rutile SnO2, vacancy on the oxygen sublattice, charge +2, atom: Sn with 5 O at 1.97 to 2.05 Å, 2.3 Å from the defect / r2SCAN ΔSCF (remark: such values missed their lab check, which had only other elements) / Sn 3d BE shift vs. pristine crystal: 1.16 eV / initial-state contribution to the Sn 3d core-level shift relative to the perfect crystal: 1.24 eV / screening contribution to the Sn 3d binding-energy shift with respect to the pristine crystal: -0.08 eV
wurtzite ZnO (P63mc), complex of a tin-on-zinc substitution and an aluminum-on-zinc substitution, charge +1, atom: Sn with 4 O at 2.11 to 2.39 Å, part of the defect / PBEsol ΔSCF on r2SCAN geometries (remark: such values missed their lab check, which had only other elements) / Sn 3d core-level shift with respect to Sn_Zn in the +2 charge state: -1.66 eV
diamond cubic Si, complex of tin at a substitutional site and boron at a substitutional site, charge -1, atom: Sn with 1 B at 2.29 Å and 3 Si at 2.56 Å, part of the defect / PBEsol ΔSCF on r2SCAN geometries (remark: such values missed their lab check, which had only other elements; one k-point can split like atoms by about 0.3 eV) / Sn 3d core-level shift with respect to Sn_Si in the 0 charge state: -0.36 eV
m-HfO2, complex of fluorine at an interstitial site and a tin-on-hafnium substitution, charge -1, atom: Sn with 7 O at 2.01 to 2.43 Å, part of the defect / HSE06 ΔSCF on r2SCAN geometries (remark: such values missed their lab check, which had only other elements) / Sn 3d core-level shift with respect to Sn_Hf in the 0 charge state: -0.30 eV
InGaZnO4 (P2/m), complex of a tin-on-indium substitution and a magnesium-on-zinc substitution, Ga and Zn ordered in rows, charge +1, on the In site with 6 O at 2.17 to 2.23 Å, atom: Sn with 6 O at 2.08 to 2.13 Å, part of the defect / HSE06 ΔSCF on r2SCAN geometries (remark: such values missed their lab check, which had only other elements) / Sn 3d core-level shift with respect to Sn_Ga in the +1 charge state: -0.31 eV
α-quartz SiO2, complex of an oxygen self-interstitial and a tin-on-silicon substitution, charge -2, atom: Sn with 5 O at 1.95 to 2.04 Å, part of the defect / PBEsol ΔSCF on r2SCAN geometries (remark: such values missed their lab check, which had only other elements) / Sn 3d core-level shift with respect to Sn_Si in the 0 charge state: -2.70 eV
wurtzite AlN (P63mc), Sn on Al's site, charge -1, atom: Sn with 4 N at 2.16 to 2.68 Å, part of the defect / r2SCAN ΔSCF (remark: such values missed their lab check, which had only other elements) / Sn 3d core-level shift with respect to Sn_Al in the +1 charge state: -2.42 eV / initial-state term of ΔEB(Sn 3d) (reference: Sn on the Al site, defect charge +1): -2.16 eV / final-state contribution to the Sn 3d core-level shift relative to Sn on the Al site in charge state +1: -0.26 eV